Computed values

## Al1 N1, Ge-for-Al substitution next to a Ca-for-Al substitution, charge -1, spin 1/2, about C1 symmetry, nucleus: N with 3 Al at 1.87 to 1.89 Å and 1 Ge at 2.01 Å, 2.01 Å from the atom with the most spin
hybrid DFT (HSE06) results
remark: this charge is never the stable one
a_iso(¹⁴N): 66.3 MHz
¹⁴N anisotropic hyperfine constant b (A∥ = a + 2b): 5.11 MHz
¹⁴N nuclear quadrupole coupling constant: 1.46 MHz
asymmetry of the EFG tensor: 0.31
Voronoi atomic spin population ρ: 0.122 electrons
PAW-sphere s spin population of the atom: 0.022 electrons